Computed values

Within an optimally tuned hybrid with spin-orbit coupling, LiBeAs in P4/nmm is found to have a calculated band gap of 1.70 eV.